First-principles data

orthorhombic Pca2_1 ZrO2 with Y and Gd on 6.25% and 6.25% of the cation sites and compensating V_O on 3.12% of the O sites, cell and ions relaxed to zero stress, single Zr28Y2Gd2O62 SQS cell, single-domain state, 1 along the long axis, 3 along P measured from the fluorite phase by LDA (remark: not checked against measurements; a more distorted form of the stress-free polar phase is lower) → stiffness tensor element c11 309 GPa, stiffness tensor element c22 376 GPa, stiffness tensor element c33 388 GPa, stiffness tensor element c23 144 GPa, stiffness tensor element c13 130 GPa, stiffness tensor element c12 154 GPa
gas-phase reaction RuCp(allyl)(CO) + H2 → Ru(allyl)H(CO) + CpH by transition-state theory on r2SCAN-D4//PBE0-D3(BJ) (remark: not checked against measurements; the saddle lies below the separated products; oxidative addition wasn't searched) → common logarithm of the pseudo-unimolecular rate constant in s⁻¹ at 200 °C with the co-reactant at 100 Pa -15.0, common logarithm of the pseudo-unimolecular rate constant in s⁻¹ at 300 °C with the co-reactant at 100 Pa -11.6, common logarithm of the pseudo-unimolecular rate constant in s⁻¹ at 400 °C with the co-reactant at 100 Pa -9.2
electron-impact cracking of AlH3(PH3) gas to AlH2(PH3)⁺ + H + 2e⁻ by PBE0-D3(BJ)//ωB97X-D3(BJ) (remark: not checked against measurements) → 0 K thermochemical limit for the reaction 9.38 eV
a 5-atom Ti cluster on bare α-Al2O3(0001), unreacted with the surface by r2SCAN+rVV10 (remark: this method missed its lab check; a much lower form may have been missed) → energy of the heaped or upright form less the flat-lying form 1.57 eV
HfCp(NH) adsorbed on Hf/N-terminated HfN(100) by rev-vdW-DF2 (remark: this method missed its lab check; the program warned about an electronic state) → formation energy taking Hf(s), CH4(g), NH3(g) and H2(g) as the reference states 3.02 eV
Cu (111), bare, inhibitor layer of acetone (bound by acetone → C3H5O* + ½ H2), 1.48 nm² surface unit cell, packing density 0.7 molecules/nm² by r2SCAN+rVV10 → average C-Cu bond length to the surface 2.25 Å, average O-Cu bond length to the surface 2.09 Å, average Bader partial charge of the largest surface-bound fragment of a molecule -0.54 e, shift in the slab cell's dipole moment on inhibitor coverage, relative to the uninhibited surface (positive end towards vacuum counted as positive) 0.42 e Å
polar orthorhombic (Pca21) HfO2 with Si on 3.12% of the cation sites and uncompensated vacancies on 3.12% of the O sites, stress-free, one quasi-random Hf31SiO62 cell, uniform polarization reversal with oxygen crossing the cation planes, through Pbcm by LDA (remark: not checked against measurements) → switching barrier Eb 153.5 meV per formula unit, total energy change on polarization reversal with the dopant configuration frozen 15.3 meV per formula unit, Psp (half the switching charge along c) 71.3 μC cm⁻²
surface reaction Si2H6(ads) + Cl(ads) → SiH3SiH2(ads) + HCl(ads) on Ni-terminated δ-Ni2Si(100) in the b < a < c setting by rev-vdW-DF2 → stretched Si-H bond length in the TS geometry (bond breaking) 2.48 Å, H–Cl distance in the transition state, forming bond 1.52 Å, imaginary frequency of the transition state (magnitude, rigid slab) 539 cm-1, net QTAIM charge on the adsorbate in the transition state -0.07 e, zero-point energy correction to the forward activation energy -0.09 eV
SiO2 on relaxed Si0.25Ge0.75(001), Ge atom (bonded to 1 H at 1.53 Å, 2 Si at 2.37 to 2.43 Å and 1 Ge at 2.45 Å; 1.4 Å into the Si0.25Ge0.75 from the interface) in a stack by r2SCAN ΔSCF on HSE06 geometries (remark: atoms' shifts narrowly missed their lab check; one small model of the interface; the alloy is an ordered stand-in) → germanium 2p binding energy minus its average over the interior of the Si0.25Ge0.75 -0.13 eV
clean C54 TiSi2(001) surface, C atom (bonded to H and 2 O, and to Si of the surface) of intact adsorbed HCOOH, surface concentration Γ = 0.64 nm⁻² by RPBE ΔSCF on r2SCAN+rVV10 geometries (remark: its lab check passed, but had no case like this; the thin slab distorts; the surface is metastable, as it has a lower form) → binding energy Eb of the carbon 1s level with respect to the Fermi energy after calibration to one experimental line 287.06 eV
4H-SiC [P63mc], interstitial Si, net spin 0 μB at charge +4 and 1 μB at charge +3, in a metastable form at charge +3 by HISS (remark: one charge is never the lowest (negative U); an unsure charge correction; such values missed their lab check) → PL FWHM (0 K, electron capture, initial charge +4) 0.31 eV, full width at half maximum of the emission band at 0 K for hole capture at charge +3 0.46 eV
an isolated pair of neutral Ru and In atoms, lowest electronic state found, relative to the separate atoms by scalar-relativistic ωB97M-V (remark: not checked against measurements) → interaction potential at an internuclear distance of 1.4 Å 42.94 eV, interaction potential at an internuclear distance of 1.5 Å 27.78 eV, interaction potential at an internuclear distance of 1.6 Å 17.67 eV, interaction potential at an internuclear distance of 1.8 Å 6.139 eV, interaction potential at an internuclear distance of 2 Å 1.213 eV, interaction potential at an internuclear distance of 2.2 Å -0.819 eV